Simulation summary

Se5S (C2/c), (101) surface / r2SCAN+rVV10 / surface energy 0.20 J/m2
CuMgHg2GaTe5(101) surface (C2221) / r2SCAN+rVV10 / surface energy 0.37 J/m2
Sc2S3 (scandium(III) sulfide) (C2/m), (20-1) slab / r2SCAN / surface energy 0.37 J/m2
BeSiP2(101) surface (C222) / r2SCAN / surface energy 1.21 J/m2
PbBi6O12 (P-1), (120) surface / r2SCAN (remark: perhaps lowered by a distortion) / surface energy 0.41 J/m2
Be2GeSe4(100) surface (I-4) / r2SCAN+rVV10 / surface energy 0.72 J/m2
LuAlTeO6 (P312), (10-11) surface / r2SCAN (remark: may be polar) / surface energy 1.57 J/m2
CuAl3P2Se2(001) surface (P-4m2) / r2SCAN+rVV10 / surface energy 0.48 J/m2
K3Ga2N3(010) surface (Cmcm) / r2SCAN / surface energy 0.12 J/m2
ZnPdIn2Te4 (I-42m), (001) surface / r2SCAN / surface energy 0.26 J/m2
TiNiSb (F-43m), (331) surface, no spin / LDA / surface energy 1.44 J/m2
Li2Ag4Te3 (P2/c), (10-2) surface / r2SCAN+D4 / surface energy 0.28 J/m2